Computed values

Calculations on Cl on an interstitial site at the 90° Lomer dislocation in elemental silicon (Si) [Fd-3m, cubic] (Burgers vector 1/2⟨110⟩, line along ⟨110⟩, glide plane (001), core structure: 5/7 ring, one defect per 15.4 Å of line) with HSE06 on r2SCAN geometries (remark: the same calculation in r2SCAN missed its lab check; the crystal between the cell's cores is strongly sheared) yield a defect–dislocation binding energy for q = +1, positive for attraction of 2.59 eV.

With r2SCAN on PBEsol geometries, we obtain for Ga on W's site at the 1/2⟨111⟩ edge dislocation in W [Im-3m] (Burgers vector 1/2⟨111⟩, line along ⟨112⟩, glide plane (110), one defect per 7.7 Å of line) (remark: this method missed its lab check) a segregation energy to the dislocation, sign chosen so that positive means attraction of 1.16 eV.

With r2SCAN meta-GGA, we obtain for beryllium on the gallium sublattice at the Ga-core 90° Shockley partial dislocation in gallium monoarsenide (GaAs) [F-43m, cubic] (Burgers vector 1/6⟨112⟩, line along ⟨110⟩, glide plane (111), core structure: glide set, with the double-period reconstruction, one defect per 16.0 Å of line) (remark: this method missed its lab check in Si; includes the potential of a charged line, which depends on the cell) a defect–dislocation interaction energy at EF = Eg/2 above the VBM, attraction counted as positive, charge +1 at the core and -1 in bulk of 0.11 eV and a defect–dislocation binding energy for q = -1, positive for attraction of -0.23 eV.

Calculations on substitutional H on the N site at a perfect basal ⟨a⟩ screw dislocation in gallium mononitride (GaN) [P63mc, hexagonal] (Burgers vector 1/3⟨11-20⟩, line along ⟨11-20⟩, core structure: shuffle set, in the middle of a six-membered ring, one defect per 12.7 Å of line) with HSE06 on r2SCAN geometries (remark: the same calculation in r2SCAN missed its lab check in Si) yield a defect–dislocation interaction energy, attraction counted as positive, Fermi energy 0.16 eV above the valence band edge of 1.77 eV and a defect–dislocation interaction energy, attraction counted as positive, Fermi energy 2.98 eV above the valence band edge of 2.78 eV.

Calculations on interstitial Si at the core of the basal 30° Shockley partial dislocation with C core atoms in carborundum (SiC) [P63mc, hexagonal] (4H polytype, Burgers vector 1/3⟨1-100⟩, line along ⟨11-20⟩, glide plane (0001), core structure: glide set, with its core atoms paired along the line, one defect per 12.3 Å of line) with HSE06 on r2SCAN geometries (remark: the same calculation in r2SCAN missed its lab check in Si; the core shifts or is rebuilt, so it depends on the defects' spacing) yield a defect–dislocation interaction energy at EF = Eg/2 above the VBM, attraction counted as positive, charge 0 at the core and +2 in bulk of 5.74 eV, a defect–dislocation binding energy for q = +2, positive for attraction of 5.47 eV and a defect–dislocation binding energy for q = 0, positive for attraction of 6.93 eV.

Calculations on substitutional Sc (Mo site) at the mixed-character 1/2⟨111⟩ dislocation with 71° between line and Burgers vector in molybdenum (Mo) [Im-3m, cubic] (1/2⟨111⟩(110) slip system, dislocation line along ⟨111⟩, one defect every 8.1 Å along the dislocation) with r2SCAN on PBEsol geometries (remark: this method missed its lab check in other metals) yield a segregation energy to the dislocation, sign chosen so that positive means attraction of 0.73 eV.

With r2SCAN meta-GGA, we obtain for Al-site Si at an a+c mixed threading dislocation (TMD) in aluminium nitride (AlN) [P63mc, hexagonal] (b = (1/3)⟨11-23⟩, u = [0001], gliding on (1-100), lowest-energy core of those found, linear defect density 1/(10.0 Å)) (remark: this method missed its lab check in Si; may not be converged with the cell's size) a defect–dislocation interaction energy, attraction counted as positive, Fermi energy 0.9 eV above the valence band edge of 0.64 eV and a defect–dislocation interaction energy, attraction counted as positive, Fermi energy 3.58 eV above the valence band edge of 1.89 eV.

With RPBE, we obtain for S on Co's site at the basal ⟨a⟩ edge dislocation in Co [P63/mmc] (Burgers vector 1/3⟨11-20⟩, line along ⟨1-100⟩, glide plane (0001), one defect per 8.7 Å of line) (remark: the same calculation in r2SCAN missed its lab check in other metals) a segregation energy to the dislocation, sign chosen so that positive means attraction of 0.42 eV.